Computed values

At the r²SCAN level, α-SnS [Pnma] (-3% biaxial strain in the (001) plane) shows an E<sub>strain</sub> of 5.999 meV/atom and a mean in-plane normal stress in the tension-positive convention of -1.303 GPa.